Experiment gives GaP (F-43m) a thermal conductivity of 0.77 W/(cm K) (300 K, n-type). At the Boltzmann equation in r2SCAN level, wurtzite GaP [P63mc] (temperature: 300) shows a lattice thermal conductivity (κxx + κyy + κzz)/3 at 300 K (r2SCAN, BTE) of 108.89 W m⁻¹ K⁻¹, a κ_lat along the lowest-conductivity axis (T = 300 K, BTE, r²SCAN) of 103.73 W m⁻¹ K⁻¹, an anisotropy factor κ_lat(max)/κ_lat(min) at T = 300 K from the BTE with the r2SCAN meta-GGA of 1.07, an average phonon linewidth-to-frequency ratio at 300 K from the Boltzmann transport equation with r2SCAN of 0.58 % and a Wigner coherence term as a fraction of the total lattice thermal conductivity at 300 K (r2SCAN, Boltzmann transport) of 0.04 %.
At the HSE06 level, Al2GaCa3KGe3O14 [Cm, No. 8] shows a calculated minimum direct band gap of 5.35 eV.